Calculated properties

| compound | symmetry | system | method | calculated energy band gap [eV] | measured |
|---|---|---|---|---|---|
| ScPd4Ga2Al | R-3m | (10-10) surface, 3.8 Å film | HSE06 | 0.00 | - |
| RbBr | R3m | - | rev-vdW-DF2 | 3.86 | RbBr (rocksalt, Fm-3m): band gap 7.4 eV |
| Lu$_2$Zr$_2$O$_7$ (lutetium zirconium oxide) | #12 | - | HISS | 6.60 | - |
| La$_2$PtSe (lanthanum platinum selenide) | #194 | (11$\bar{2}$0) surface plane, 6.2 Å film | HSE06 | 0.33 | - |